Simulation summary

PBEsol run on Ti solute at the (10-12)[1-210] symmetrical tilt grain boundary in hcp Ru, 1 solute atom per 0.69 nm² (remark: the same calculation in r2SCAN missed its lab check) finished: segregation energy at the preferred site with respect to the substitutional position in bulk Ru (negative = exothermic) = -0.41 eV